r²SCAN run on SnO4Se [#46], Sn-119 Moessbauer spectrometry finished: isomer shift (IS) at the Sn site relative to CaSnO3 or SnO2 = 0.04 mm/s, nuclear quadrupole splitting of Sn = 0.51 mm/s, EFG tensor eigenvalue V_zz for Sn = -5.67 ×10²¹ V/m², Sn quadrupolar asymmetry parameter η_Q = 0.76
r²SCAN+U run on ScMn2O6 [#162] finished: Im ε_inter at ħω = 0.5 eV = 13, Im ε_inter at ħω = 0.75 eV = 13, Im ε_inter at ħω = 1 eV = 3.7, Im ε_inter at ħω = 1.25 eV = 1.6, Im ε_inter at ħω = 1.5 eV = 2.5, Im ε_inter at ħω = 2 eV = 1.2
r²SCAN run on PuCsSbO6 [#74] finished: calculated smallest valence-to-conduction band separation at the same k-point = 0.80 eV, calculated band gap with SOC = 0.44 eV
r²SCAN+rVV10 run on BaTeSe3 [#62] finished: hull distance = 0.0 meV/atom, E_coh per atom = 3.60 eV/atom, density = 5.33 g/cc, heat of formation with spin-orbit effects included = -1.028 eV/atom
r²SCAN run on Ga3AgZr3 [#12] finished: mean Bader basin volume V_Bader of Zr = 16.6 Å^3, mean Bader basin volume V_Bader of Ag = 20.4 Å^3, mean Bader basin volume V_Bader of Ga = 20.7 Å^3
r²SCAN run on ScMgIrPt [P4mm] finished: 3d-projected local density of states at the Fermi level per eV per scandium atom = 0.21, 5d-projected local density of states at the Fermi level per eV per iridium atom = 0.15, 5d-projected local density of states at the Fermi level per eV per platinum atom = 0.087
r²SCAN run on Ga9In2Ca3 [#71] finished: EFG tensor eigenvalue V_zz for In = -6.56 ×10²¹ V/m², In quadrupolar asymmetry parameter η_Q = 0.58, magnitude of the In quadrupole coupling constant = 123 MHz, highest In NQR frequency = 19.9 MHz
r²SCAN run on full-Heusler TiRu2Si finished: Ru 4d orbital occupancy per atom = 7.5, band center ε_4d − E_VBM of occupied Ru states = -3.35 eV, Ti 3d orbital occupancy per atom = 2.8, band center ε_3d − E_VBM of occupied Ti states = -3.26 eV, Si 3p orbital occupancy per atom = 2.8, band center ε_3p − E_VBM of occupied Si states = -5.00 eV